DFT results

According to HSE06 + Boltzmann transport with a constant mean free path, Hf2Ni2Sn [P4/mbm] (r2SCAN structure) (remark: the same calculation in r2SCAN missed its lab check; so anisotropic that a polycrystal's value can lie far from the mean) has an ordinary Hall coefficient R0 at 295 K in a weak field parallel to a (negative for electron-like carriers) of 1.47 ×10⁻¹⁰ m³/C, a 295 K low-field ordinary Hall coefficient (B along c, electrons negative, holes positive) of 20.7 ×10⁻¹⁰ m³/C and a directional mean of the ordinary Hall coefficient for ωcτ ≪ 1 at 295 K (RH < 0 for electrons) of 7.87 ×10⁻¹⁰ m³/C.
At the RPBE on rescaled r²SCAN geometries level, one additional N atom incorporated in an amorphous Ti42Si8N50 matrix (avg. over cells, lowest-energy site occupancy 1/2, equilibrium with N2 (ideal gas)) (remark: not checked against measurements; the glass itself settled at a site, which makes this unsure; a most stable site has a host atom moved to another place, and a lower one may have been missed; a learned potential made the glass) shows a log10 gas pressure (bar, 25 °C) of -47.1, a log10 gas pressure (bar, 100 °C) of -35.8 and a log10 gas pressure (bar, 400 °C) of -15.9.
At the rev-vdW-DF2 level, Pt-substitutional Co in freestanding ML 1T-PtSe2 shows a ground-state charge for electron chemical potential at midgap of -1 e.
At the rev-vdW-DF2 level, the band of the O-H stretch of hydrogen-bonded OH bonded to Hf and Si (one mode per cell) at the reacting site after the step O-H* + HfBr4 → O-HfBr3* + HBr on α-cristobalite SiO2(101) with a single-silanol density of 4.9 nm⁻² (lateral cell size 1.6 nm²) (remark: not checked against measurements; the product may have lower forms) shows an infrared intensity per cell for polarization perpendicular to the surface of 0.8 km/mol.
According to r²SCAN with HSE06 band edges, substitutional gadolinium on the yttrium site (Gd_Y) in rhombohedral YOF [No. 166] (under the most favourable growth conditions for the dopant, Δμ_Gd = 0 eV and Δμ_Y = -0.2 eV relative to the elemental phases) (remark: the guest's 4f shell is frozen; not checked against measurements) has an energy of formation for net charge 0 with the electron chemical potential at the VBM of 0.03 eV, an energy of formation for net charge -1 with the electron chemical potential at the VBM of 6.23 eV, an energy of formation for net charge -2 with the electron chemical potential at the VBM of 12.54 eV and a formation energy with the Fermi level at midgap of 0.03 eV.
At the harmonic transition-state theory on optB88-vdW//rev-vdW-DF2 level, the reaction Ru(Cp)* + O* → Ru* + cyclo[CH(O)CHCHCHCH]* on Ru(10-15) (remark: the same calculation in rev-vdW-DF2 missed its lab check on barriers; the saddle is only one stage's, and another may be higher; the barrier may be far too high, as the path may not begin at the reactant's lowest pose; DFT didn't follow the whole path) shows a log10 k_fwd (s⁻¹ per site, unit coverages) at 200 °C of -12.0, a log10 k_fwd (s⁻¹ per site, unit coverages) at 300 °C of -7.6, a log10 k_fwd (s⁻¹ per site, unit coverages) at 400 °C of -4.6 and a base-10 logarithm of the per-site reverse rate constant in s⁻¹ at 300 °C and unit coverages of 8.0.
At the r²SCAN + T-matrix and Boltzmann transport level, substitutional indium on the gallium site (In_Ga) in zinc-blende GaP [No. 216] (1e20 neutral defects per cm³ at 300 K, in the relaxation time approximation) (remark: this method missed its lab check) shows a phonon frequency f_50 at 50% of the accumulated κph of 1.6 THz and a phonon mean free path (MFP) at which cumulative κ reaches 50% of the total of 550 nm.
According to HSE06 hybrid DFT, a Si dangling bond (backed by two O and one Si) with added Cl near the interface of SiO2 on Si(110) (1.4 Å deep in a-SiO2, measured from interface 1) (remark: one site in one model; the site was built around H, so may be tight; a lower structure may be missing; not checked against measurements) has a ΔE_pass (molecular Cl2 reference, EF at Si midgap, negative if exothermic) of -2.69 eV and an energy of passivation by HCl with elimination of 1/2 H2 (EF midway between the Si VBM and CBM, negative if exothermic) of -1.71 eV.